First-principles data

Ru(10-10) slab, initially bare, with Br surface coverage of 6.5 atoms per square nanometre, periodic surface cell, 0.92 nm² in area by r²SCAN+rVV10 (remark: r2SCAN+rVV10's magnetism here may be an artefact; this method missed its lab check on level shifts) -> surface work function 4.74 eV, change in work function from the unmodified surface -0.12 eV
tungsten carbide (WC) in #187, suspended (11-20)-oriented film, 3.06 nm in thickness,, number of atomic layers N = 21 by DFT (r2SCAN) (remark: this method missed its lab check on elements' work functions; magnetic here, unlike the bulk, perhaps spuriously) -> WF 4.79 eV
titanium disilicide (TiSi₂) in #63, suspended (001)-oriented film, 0.71 nm in thickness,, number of atomic layers N = 4 by DFT (r2SCAN) (remark: this method missed its lab check on elements' work functions) -> WF 4.51 eV
Ag(111) slab, initially bare, with H surface coverage of 10.4 atoms per square nanometre, periodic surface cell, 0.86 nm² in area by r²SCAN+rVV10 (remark: this method missed its lab check on level shifts) -> surface work function 4.89 eV, change in work function from the unmodified surface 0.38 eV
Cu₃Al in #59, free-standing [001] nanowire (d = 0.64 nm), 12 atoms per axial period (Al₃Cu₉), setting with b longer than a by RPBE on rescaled r²SCAN geometries (remark: this method missed its lab check on elements' work functions; partly reconstructed from the ideal cut) -> WF 3.93 eV
(111) surface of CoSi₂, terminated by a Si-Co-Si trilayer and initially bare, after adsorbing 8.2 Br per square nanometre, periodic surface cell, 1.10 nm² in area by rev-vdW-DF2//r²SCAN+rVV10 -> surface work function 5.51 eV, change in work function from the unmodified surface 0.21 eV
Al3Hf in I4/mmm, free-standing 1.17 nm thick (112) film, D022 structure, 5 atomic layers by PBEsol on rescaled r²SCAN geometries (remark: this method missed its lab check on elements' work functions) -> WF 4.08 eV
purple gold (AuAl₂) in #225, free-standing [100] nanowire (d = 0.48 nm), wire stoichiometry Al₄Au₂, 6 atoms in the 1D unit cell by PBEsol on rescaled r²SCAN geometries (remark: this method missed its lab check on elements' work functions) -> WF 4.05 eV
Re in P63/mmc, free-standing 0.74 nm diameter [2-1-10] nanowire, 8 atoms per repeat by DFT (r2SCAN) (remark: this method missed its lab check on elements' work functions; partly reconstructed from the ideal cut) -> WF 4.61 eV
W(110) slab, initially bare, with N surface coverage of 4.7 atoms per square nanometre, periodic surface cell, 0.85 nm² in area by r²SCAN+rVV10 (remark: this method missed its lab check on level shifts) -> surface work function 5.24 eV, change in work function from the unmodified surface 0.30 eV
Pt₂Al₃ in #164, suspended (0001)-oriented film, 2.08 nm in thickness,, 20 atomic planes, both surfaces ending in Al 0.97 Å above the adjacent Pt plane as cut by DFT (r2SCAN) (remark: this method missed its lab check on elements' work functions) -> WF 4.32 eV
initially bare Ir(100), after adsorbing 10.2 F per nm², 1.18 nm² cell by r²SCAN+rVV10 (remark: this method missed its lab check on level shifts) -> surface work function 6.73 eV, change in work function from the unmodified surface 1.00 eV
niobium disilicide (NbSi₂) in #180, suspended (10-11)-oriented film, 0.43 nm in thickness,, 11 atomic planes, both surfaces truncated at the Si plane 0.67 Å above the next Si plane by PBEsol on rescaled r²SCAN geometries (remark: this method missed its lab check on elements' work functions; the relaxation wasn't fully converged) -> WF 4.87 eV
Pd2Al3 in P-3m1, free-standing 0.8 nm thick (10-10) film, 7 atomic layers, both faces Al-terminated by DFT (r2SCAN) (remark: this method missed its lab check on elements' work functions) -> WF 4.04 eV
hafnium mononitride (HfN) in #225, suspended (111)-oriented film, 0.39 nm in thickness,, 3-layer slab, Hf-terminated on both sides by PBEsol on rescaled r²SCAN geometries (remark: this method missed its lab check on elements' work functions) -> WF 4.62 eV
Mo₃Al in #223, free-standing [100] nanowire (d = 0.97 nm), wire stoichiometry Al₆Mo₁₈, 24 atoms in the 1D unit cell by RPBE on rescaled r²SCAN geometries (remark: this method missed its lab check on elements' work functions) -> WF 4.03 eV
Ta2N in P-3m1, free-standing 2.94 nm thick (0001) film, 18 atomic layers, both faces Ta-terminated and cut 1.26 Å above the next N layer by RPBE on rescaled r²SCAN geometries (remark: this method missed its lab check on elements' work functions) -> WF 4.74 eV
tantalum mononitride (TaN) in #225, free-standing [110] nanowire (d = 0.42 nm), wire stoichiometry Ta₂N₂, 4 atoms in the 1D unit cell by DFT (r2SCAN) (remark: this method missed its lab check on elements' work functions; magnetic here, unlike the bulk, perhaps spuriously) -> WF 4.09 eV
Au(100) slab, initially bare, with Cl surface coverage of 8.9 atoms per square nanometre, periodic surface cell, 1.34 nm² in area by RPBE//r²SCAN+rVV10 (remark: a rebuilt layer, which a real surface needn't reach; r2SCAN+rVV10 missed its lab check on level shifts) -> surface work function 6.54 eV, change in work function from the unmodified surface 1.69 eV
diplatinum silicide (Pt₂Si) in #139, free-standing [100] nanowire (d = 0.77 nm), wire stoichiometry Pt₈Si₄, 12 atoms in the 1D unit cell by DFT (r2SCAN) (remark: this method missed its lab check on elements' work functions) -> WF 4.73 eV
MoP in P-6m2, free-standing 1.91 nm diameter [2-1-10] nanowire, 64 atoms per repeat, as Mo32P32 by DFT (r2SCAN) (remark: this method missed its lab check on elements' work functions; magnetic here, unlike the bulk, perhaps spuriously) -> WF 4.50 eV
adlayer of CH₃CH(CH₂)CH₃ on Al/Cu-terminated θ-CuAl₂(101), slab area 1.41 × 10⁻¹⁴ cm² per cell by rev-vdW-DF2 -> work function Φ at 2.8 nm⁻² 4.08 eV, mean Bader charge per adsorbate at 2.8 per nm² -0.69 e, work function Φ at 3.6 nm⁻² 4.01 eV, mean Bader charge per adsorbate at 3.6 per nm² -0.68 e, work function Φ at 4.3 nm⁻² 3.96 eV, mean Bader charge per adsorbate at 4.3 per nm² -0.68 e
zirconium trialuminide (Al₃Zr) in #139, free-standing [100] nanowire (d = 0.47 nm), Strukturbericht D0₂₃, 4 atoms per translational repeat, stoichiometry Al₃Zr by DFT (r2SCAN) (remark: this method missed its lab check on elements' work functions; magnetic here, unlike the bulk, perhaps spuriously) -> WF 3.67 eV
Cu(100) slab, initially bare, with F surface coverage of 3.9 atoms per square nanometre, periodic surface cell, 1.01 nm² in area by RPBE//r²SCAN+rVV10 (remark: r2SCAN+rVV10 missed its lab check on level shifts) -> surface work function 5.42 eV, change in work function from the unmodified surface 1.08 eV